HSE06//r2SCAN+rVV10 gives germanium (110), monolayer hydrogen-terminated (one H per top Ge atom), after 4.4 H per nm² are replaced by chlorine (1.36 nm² surface cell) (remark: r2SCAN+rVV10 missed its lab check on level shifts) a highest occupied state of the slab's upper half relative to the vacuum level of -5.78 eV and a conduction band minimum of the slab's upper half relative to vacuum of -4.33 eV. HSE06 ΔSCF on r2SCAN+rVV10 geometries predicts that a surface O atom (bonded to 2 Al, and to Al of the adsorbate; accepting an H bond from O; level with the adsorbate-free surface's top heavy atom) beside the adsorbed product of the step O-AlMe2* + O → O-AlMe(CH2)* + OH (earlier: AlMe3 monomer binds at O-H and loses Me as CH4) on hydroxylated α-Al<sub>2</sub>O<sub>3</sub>(0001) termination with 15.3 μ-OH/nm² (at a coverage of 0.73/nm²) (remark: its lab check passed, but had no case like this; the product may have lower forms) has an O 1s core ionization energy (relative to the vacuum level of the surface with no adsorbate, calibrated using one experimental peak) of 534.02 eV and an O 1s binding energy shift relative to the substrate peak of -0.13 eV. PW6B95-D3(BJ)//ωB97X-D3(BJ) gives the gas-phase protolysis Al(C2H5)F2 + HF → AlF3 + C2H6 an enthalpy of reaction at 298 K of -169.9 kJ/mol. DD-PBE0 on HSE06 geometries predicts that Sr<sub>Hf</sub>-W<sub>Hf</sub> in HfZrO<sub>4</sub> (space group Pc) (polar orthorhombic phase, Hf and Zr in alternate (001) planes, charge -2, spin 1, about C1 symmetry, nucleus: Zr with 7 O at 2.04 to 2.25 Å, 3.43 Å from the atom with the most spin) has an atomic spin population (Voronoi partitioning) of 0.005 electrons. HSE06 on r2SCAN geometries gives the recoil ejection of HfF5 from the surface of rearranged form of amorphous HfO2 with F, then modified (added HF: 1.7 per nm²) (kick along the outward normal to the group HfF5 as a whole with ligands that it shared with its neighbours, which has 1 Hf-O and 4 F-Hf bonds to the surface and whose Hf lies 1.84 Å below the highest atom, 1.19 nm² cell at 0 K) (remark: not checked against measurements; a learned potential made the glass) a frozen-fragment dissociation energy for loss of neutral HfF<sub>5</sub> of 14.10 eV. PBEsol on r2SCAN geometries predicts that an interstitial Ni atom in a-SiC:H with 42% H (for q = 0, averaged over cells with only the lowest-energy site of each counted) (remark: not checked against measurements; the glass is a bond-switching model) has a solution energy referenced to bulk Ni of 0.72 eV and an E<sub>sol</sub> (ref. free Ni atom) of -4.74 eV. ωB97M-V/SMD//B3LYP-D4 predicts that the SiF<sub>3</sub>-Si(SiH<sub>3</sub>)<sub>2</sub>GeH<sub>3</sub> SiGe cluster model with its Si-Si bond oxidized by peroxyacetic acid in aqueous solution (reactants plus 3 explicit H2O, etchant conc. 1 M, multistep oxidative route) (remark: this method missed its lab check) has a ΔE<sub>elec</sub> of the reactant complex vs. separated reactants of -35.8 kJ/mol, an electronic energy change from the isolated reactants to the first TS (silicon–oxygen bond formation and hydrogen transfer) of -25.2 kJ/mol, an electronic energy of the adduct intermediate relative to the separated reactants of -43.8 kJ/mol, a relative electronic energy of TS2 (Si-O forming, Si-Si breaking, O-O breaking, H transfer) vs. separated reactants of -18.3 kJ/mol and an electronic energy of the product complex relative to the isolated reactants of -566.0 kJ/mol. DD-RSH-CAM predicts that Be on Sn's site in rutile SnO2 (space group P42/mnm) (remark: this charge state isn't settled) has a Be off-site displacement, q = +1 of 1.08 Å, a shortest Be–O separation, defect charge 0 of 1.58 Å and a Be off-site displacement, q = 0 of 1.02 Å. r2SCAN molecular dynamics predicts that one impact of a neutral 75 eV Ar atom on clean Mo(110) (0° off normal, aimed 0.1 Å from the uppermost Mo, initial line of flight 0.10 Å from top Mo and 1.47 Å from Mo at depth 2.1 Å, T<sub>sub</sub> = 0 K, depth w.r.t. the uppermost host atom (+ below, − above)) (remark: one trajectory, not a mean) has a kinetic energy (KE) of the substrate atoms at a simulation time of 0.7 fs of 0.00 eV, a kinetic energy (KE) of the substrate atoms at a simulation time of 4.1 fs of 0.00 eV, a kinetic energy (KE) of the substrate atoms at a simulation time of 7.5 fs of 0.00 eV, a kinetic energy (KE) of the substrate atoms at a simulation time of 10.9 fs of 0.00 eV, a kinetic energy (KE) of the substrate atoms at a simulation time of 14.5 fs of 0.25 eV and a kinetic energy (KE) of the substrate atoms at a simulation time of 17.8 fs of 11.95 eV. DFT-r2SCAN predicts that a Zn atom (bonded to 4 O and 1 H; to 4 O without the defect; 1.77 Å from the defect) at an O vacancy with one H 2.5 Å away (charge -1; as H on metal; the missing O was bonded to 1 Ga and 2 Zn; the metals nearest to the vacant site are Ga at 1.6 Å, Zn at 1.7 Å, Zn at 2.2 Å, Ga at 2.9 Å and Ga at 3.3 Å) in amorphous GaZnO_x (Ga/Zn = 1/1) (remark: not checked against measurements; a learned potential made the glass; metals trap two of the electrons; without the cell's charged background, about 0.2 eV higher per unit of positive charge; with the core hole its sign may differ) has an initial-state ΔBE(Zn 1s) vs. the Zn mean in the defect-free film of 0.01 eV and a Zn 1s binding energy shift without final-state effects, relative to the same atom in the absence of the defect of -0.25 eV. r2SCAN+rVV10 gives one Kr atom in glassy ZrSiO<sub>4</sub> (lowest-energy interstitial site of one cell, centre 2.75 Å from the nearest pristine host atom, shortest contact with the host Kr···O 2.93 Å) (remark: not checked against measurements; a learned potential made the glass) a solution energy E<sub>sol</sub> (gas-phase reference, negative = bound) of -0.02 eV and an E<sub>sol</sub>(with ZPE) − E<sub>sol</sub>(without ZPE) of 0.01 eV. LAK with a full core hole on r2SCAN geometries gives an O atom (neighbours Ga at 1.90 Å (which has 5 O), Zn at 1.99 Å (4 O), Zn at 2.08 Å (5 O), In at 2.48 Å (6 O)) in amorphous In-Ga-Zn oxide (In:Ga:Zn = 3:1:2) (defect-free, quenched sample 5, 1 eV broadening, energy scale calibrated to ZnO's measured peak) (remark: such values missed their lab check; a learned potential made the glass) an O K-edge XANES onset energy at σ = 0.25 Mb of 532.17 eV, an O K-edge absorption centroid position in the 528–548 eV window of 538.57 eV, a location of the 1st of 2 maxima in the O K-edge absorption cross-section of 534.2 eV and a hν at the 2nd of 2 O K-edge absorption maxima of 536.8 eV. rev-vdW-DF2 predicts that an ordered monolayer of the sulfonic acid C10H5F17O3S (R-SO3H → RSO3* + ½ H2, R = 1H,1H,2H,2H-perfluorodecyl) on clean Au(111) (molecular coverage 2.75 nm⁻², 1 per periodic cell) (remark: without the herringbone reconstruction) has a number of tail bonds in the gauche conformation of 0 per cell, a mean number of adsorbate–substrate bonds of 2 per molecule and a mean d(O_mol–Au_surf) of 2.33 Å. DFT-PBEsol gives Ag<sub>3</sub>Sn (space group Pmmn) (D0a, axes ordered b < c < a, shear system (010)[001] with the remaining five stress components relaxed) (remark: the same calculation in r2SCAN missed its lab check) an ideal shear strength τ<sub>max</sub> (first peak of true stress vs. strain) of 2.48 GPa. DFT-HSE06 gives B on C's site next to Mg on Si's site in 4H-SiC (space group P63mc) (4H polytype, charge 0, spin 1/2, on the hexagonal site of Si and the quasi-cubic site of C, about C1 symmetry, nucleus: Si with 4 C at 1.86 to 1.88 Å, 1.86 Å from the atom with the most spin) (remark: this charge is never the stable one) an atomic spin population (Voronoi partitioning) of 0.002 electrons, a N<sub>s</sub>↑ − N<sub>s</sub>↓ in the atom's PAW sphere of -0.003 electrons, a l = 1 component of the spin population in the atom's PAW sphere of -0.006 electrons and a d-orbital spin population in the atom's PAW sphere of 0.008 electrons. r2SCAN molecular dynamics gives one impact of a neutral 25 eV Ar atom on α-cristobalite SiO<sub>2</sub>(101) with 4.9 silicon–hydrogen bonds per nm² (perpendicular incidence, path 0.66 Å from H lying 0.8 Å above the top and 1.16 Å from Si lying 0.5 Å below the top, slab temperature 0 K) (remark: one trajectory, not a mean) an Ar projectile depth at deepest penetration (from the topmost host atom, positive downward) of 0.40 Å, a projectile–H d<sub>min</sub> over the whole run of 1.46 Å, a projectile–O d<sub>min</sub> over the whole run of 1.86 Å and a projectile–Si d<sub>min</sub> over the whole run of 1.81 Å. PBEsol on HSE06 geometries predicts that Ge<sub>C</sub>-C<sub>i</sub> in cubic diamond (C) (charge +1, spin 1/2, about C1 symmetry, nucleus: C with 4 C at 1.47 to 1.58 Å, 2.24 Å from the atom with the most spin, mean of 2 alike) has a ¹³C Fermi contact term a of 17.9 MHz, a b(¹³C) (where A∥ = a + 2b) of 2.85 MHz and an atomic spin population (Voronoi partitioning) of 0.021 electrons. optB88-vdW//rev-vdW-DF2 gives the reaction Al(dmap)(CH3)2* → Al(CH3)2* + dmap* on Ni(111) (dmap: 1-dimethylamino-2-propoxide) (remark: the same calculation in rev-vdW-DF2 missed its lab check; a pose with a barely broken bond is lower; only an estimate, as no saddle converged; further bonds break past the saddle) a forward activation barrier from the adsorbed reactant of 1.26 eV. DD-r2SCAN predicts that N<sub>O</sub>-Sr<sub>Zr</sub> in monoclinic ZrO<sub>2</sub> (space group P2<sub>1</sub>/c) (most favourable atomic arrangement for each defect charge) (remark: not checked against measurements) has a trace of the relaxation volume tensor for q = +2, E<sub>F</sub> at the VBM of 16.1 Å^3 and an Ω<sub>rel</sub> for q = +2 with E<sub>F</sub> at the conduction-band minimum of 16.7 Å^3. RPBE predicts that the Ta monomer at an A step (square microfacet) on Ir(111) has a step attachment energy at the ascending step edge, relative to the terrace (negative if bound to the step) of -1.373 eV. r2SCAN+rVV10 predicts that a single Ru adatom on a monolayer of Ru adopting the in-plane lattice of Pt(111) (remark: this method missed its lab check on metal adatoms; the slab's magnetism may be an artefact; the added element's arrangement is assumed) has an adsorption energy referenced to the isolated gas-phase atom (negative if bound) of -6.284 eV. r2SCAN+rVV10 gives a single Sb adatom on bare CoSi2(111), ending in a Si-Co-Si trilayer (remark: this method missed its lab check on barriers) a hopping barrier along the easiest diffusion direction of 0.595 eV. B3LYP-D4/C-PCM predicts that the intermediate in the aqueous cleavage of the Si-Si bond of SiH(SiH3)2-SiH3 (a cluster model of silicon) by F⁻ (6 further explicit waters, etchant at 1 mol/L, direct path with no adduct; at this point: with the bond broken and a new group on the center) has a d(Si–Si) for the bond to the leaving group of 6.165 Å, a new-bond length d(Si–F) of 1.680 Å and an entering group–reaction centre–leaving group bond angle of 138 degrees. harmonic transition-state theory on RPBE//rev-vdW-DF2 predicts that the reaction SiH3CH3* → CH3* + SiH3* on Ni/Si-terminated NiSi(111) precovered with 1.3 iPr-amd per nm² (1.54 nm² cell, iPr-amd: N,N'-diisopropylacetamidinate) (remark: an adsorbed state may be short-lived; only an estimate, as no saddle converged; the reactant is unbound in this method, so this means little) has a lg(k<sub>fwd</sub>/s⁻¹) at 200 °C of -6.3, a lg(k<sub>fwd</sub>/s⁻¹) at 300 °C of -3.4 and a lg(k<sub>fwd</sub>/s⁻¹) at 400 °C of -1.3. rev-vdW-DF2 gives the reaction HBr* → Br* + H* on Si-terminated tetragonal WSi<sub>2</sub>(112) precovered with 6.4 Br per nm² (surface cell area 1.24 nm²) (remark: this method missed its lab check on clean surfaces' barriers; the surface itself rearranges; the layer has a lower arrangement that the search missed) a forward activation barrier from the adsorbed reactant of 0.47 eV. r2SCAN+rVV10 gives antipolar orthorhombic (Pbca) Hf<sub>0.5</sub>Zr<sub>0.5</sub>O<sub>2</sub> co-doped with 3.12 cat.% Ba and 3.12 cat.% W (fully relaxed, single Hf<sub>15</sub>Zr<sub>15</sub>BaWO<sub>64</sub> SQS) an effective coordination number (ECN) of W of 6.5, a mean bond length of tungsten atoms of 1.979 Å, an effective coordination number (ECN) of O of 3.3 and a mean bond length of oxygen atoms of 2.132 Å. DFT-PBEsol gives a single Hf adatom on monolayer WSe2 (remark: the same calculation in r2SCAN+rVV10 missed its lab check on barriers; the adatom is metastable, as it's lower once it enters or rearranges the surface) a hopping barrier along the easiest diffusion direction of 0.774 eV. DFT-PBEsol predicts that diffusion of the interstitial O along the coincidence interface of C54 TiSi2(001) with Ru(0001) (matched at 1:3 surface cells, rotated by 29.9°, Ru strained by 2% and 1.4%, with a the shortest axis and c the longest) (remark: the same calculation in r2SCAN missed its lab check; an idealized interface) has a point-defect segregation energy from bulk TiSi<sub>2</sub> (negative if exothermic) of -0.58 eV. LAK on r2SCAN geometries gives a Ga atom (bonded to 4 O at 1.77 to 1.97 Å) in amorphous In-Ga oxide (In:Ga = 1:2) (defect-free, quenched sample 6) (remark: such values missed their lab check; a learned potential made the glass) a nuclear quadrupole coupling constant C_Q of ⁷¹Ga of -27.7 MHz. ωB97M-V/SMD//B3LYP-D4 gives the fourth transition state in the aqueous cleavage of the Si-O bond of SiF3-OSi(OH)3 (a cluster model of SiO2) by acid hydrolysis with H3O⁺ (4 further explicit waters, etchant at 1 mol/L, associative path; at this point: Si-O breaks) a bond order (Wiberg) of the Si–O linkage to the departing fragment of 0.24, a central Si atomic charge (IAO) of 2.07 e and an IAO charge on the leaving O of -0.87 e. r2SCAN+rVV10 gives the reaction Zr* + F* + Hacnac(g) → Zr(acnac)* + HF(g) (acnac = 4-iminopent-2-en-2-olate) at a top Zr atom (originally bonded to 6 F) on (100)-oriented β-ZrF<sub>4</sub> surface (1.54 nm² surface cell) (remark: not checked against measurements) a reaction energy ΔE for taking up the ligand of -1.01 eV. ωB97M-V/SMD//B3LYP-D4 gives the third transition state in the aqueous oxidation of the Ge-Ge bond of GeH(GeH3)(OH)-GeH3 (a cluster model of germanium) by H2O2 with HCl (3 further explicit waters, etchant at 1 mol/L, its parts already together, multistep oxidation; at this point: 2 Ge-O bonds form, Ge-Ge breaks, O-O breaks and H transfer) a Wiberg bond index (WBI) for the Ge-Ge bond to the departing group of 0.75, a central Ge atomic charge (IAO) of 0.63 e, an IAO charge on the leaving Ge of 0.33 e and a Wiberg bond index (WBI) for the incipient Ge–O bond of 0.06.